Simulation summary

trigonal SnGeSi$_2$O$_8$ [P3] ((0001)-plane biaxial strain: +2.4%) was studied in GLLB-SC, where its mean electron effective mass equals 0.75 m_e. rhombohedral SrSnPCl [R3m] was studied in DFT (PBE) (remark: doubtful), where its mean electron effective mass equals 0.48 m_e. Within DFT (PBE), S1 Se1 Te1 Zn3 [P3m1] (under biaxial strain of +1.5% in the (0001) plane, other dimensions fixed) is found to have a mean electron effective mass of 0.09 m_e. tetragonal Al$_2$NP [P$\bar{4}$m2] (lattice fixed to that of Ga$_2$NP) was studied in DFT (PBE), where its mean electron effective mass equals 0.22 m_e. Within DFT (PBEsol), monoclinic Sn$_2$Ge$_3$SiN$_8$ [Cm] (under uniaxial strain of +2.4% in the [001] direction, other dimensions fixed) is found to have a mean electron effective mass of 0.16 m_e. Within DFT (PBEsol), InGa4AlN6 [P3m1] (-3% uniaxial strain along [0001]) is found to have a mean electron effective mass of 0.18 m_e. tetragonal ZnSnO$_2$ [P4/nmm] was studied in r2SCAN+rVV10, where its mean electron effective mass equals 0.35 m_e. Within DFT (PBEsol), GeTiO3 [Pm-3m] is found to have a mean electron effective mass of 0.27 m_e.